First-principles data

| crystal | symmetry | case | theory | quadrupole coupling eQVzz/h of ⁶⁹Ga [MHz] | net spin on the atom (in its Voronoi cell) [electrons] |
|---|---|---|---|---|---|
| wurtzite GaN | P63mc, hexagonal | defect pair of a B-on-Ga substitution and a Sc-on-Ga substitution, charge +1, spin 1/2, about Cs symmetry, nucleus: Ga with 4 N at 1.94 to 1.95 Å, 3.49 Å from the atom with the most spin | DD-PBE0 on HSE06 geometries | 1.91 | -0.002 |